r²SCAN predicts that Cu₄Dy₃Ge₄ [Immm, orthorhombic] has a TCR at 300 K of 0.36 % per K, a volume resistivity at 77 K of 3.6 uOhm cm, a resistivity of a 8 nm nanowire along the most favorable of the three axes at 300 K of 31 uOhm cm, a current-weighted average electron MFP ⟨ℓ⟩ at 300 K of 16 nm, a Drude momentum relaxation time at 300 K of 23 fs and an electronic thermal conductivity from the Wiedemann–Franz law at 300 K of 35 W m⁻¹ K⁻¹.